Computed values

aluminium niobate (I$\bar{4}$m2), initial space group Imm2 by SCAN+rVV10 -> energy relative to the I-4m2 structure 0.01 meV/atom
TiGeO4 (Cmmm) by RPA@r2SCAN -> energy relative to the I-4m2 structure -55.02 meV/atom